Computed values

crystal, space group, case, theory, remark, result
ordered Sn2.5Ge0.5C2, "R3m, rhombohedral", -, LDA, -, density of states within about 0.2 eV of the Fermi level 0.156 states/eV per atom
NaMoO2(11-20) slab, "R-3m, rhombohedral", 8.5 Å thick, GGA-PBEsol, -, density of states within about 0.2 eV of the Fermi level 0.368 states/eV per atom
PtGe2(100) slab, "Pnnm, orthorhombic", 11.5 Å thick, GGA-PBEsol, -, density of states within about 0.2 eV of the Fermi level 0.504 states/eV per atom
ZrTi2N2O, I4mm, "(110) surface, 10.9 Å film", GGA-PBEsol, -, density of states within about 0.2 eV of the Fermi level 0.422 states/eV per atom
Ti3MoCo2(110) slab, "Fmm2, orthorhombic", 4.3 Å thick, GGA-PBE, -, density of states within about 0.2 eV of the Fermi level 1.206 states/eV per atom
ordered Zr0.5Hf0.5C(10-10) slab, "R-3m, rhombohedral", 4.7 Å thick, r²SCAN, -, density of states within about 0.2 eV of the Fermi level 0.859 states/eV per atom
Mn3Ir, "P63/mmc, hexagonal", -, GGA-PBE, -, density of states within about 0.2 eV of the Fermi level 1.109 states/eV per atom
MgLuLi2(110) slab, "Fm-3m, cubic", 10.0 Å thick, GGA-PBE, -, density of states within about 0.2 eV of the Fermi level 0.974 states/eV per atom
TaTiSi2(100) slab, "Cmmm, orthorhombic", 8.9 Å thick, PW91, doubtful, density of states within about 0.2 eV of the Fermi level 0.758 states/eV per atom
TiRuGe(001) slab, "P4/nmm, tetragonal", 12.1 Å thick, revPBE, -, density of states within about 0.2 eV of the Fermi level 0.477 states/eV per atom
TiNiSi, "P4/nmm, tetragonal", -, GGA-PBE, -, density of states within about 0.2 eV of the Fermi level 0.539 states/eV per atom
CsCl-type FeAl(110) slab, -, 10.1 Å thick, GGA-PBEsol, -, density of states within about 0.2 eV of the Fermi level 1.010 states/eV per atom; spin polarisation near the Fermi level -54.77 %; largest spin moment on one atom 1.851 μB